When calcium zirconium borate (R-3) is calculated with r2SCAN meta-GGA, the mass density is 3.64 g/cm³, the energy relative to competing phases is 9 meV atom⁻¹ and the cohesive energy (E_coh) is 6.89 eV/atom.

We ran r2SCAN meta-GGA on Ba2PbZrO6 (P4/mbm) (remark: without LO-TO splitting) and found that its highest Γ-point phonon frequency is 759 cm⁻¹.

When Zr2SnSb3 (P-4m2) is calculated with r2SCAN meta-GGA, the formation energy from the elements is -0.57 eV/atom.

We ran r2SCAN meta-GGA on LiZn4P3 (Cm) and found that its average volume per atom is 17.1 Å3/atom.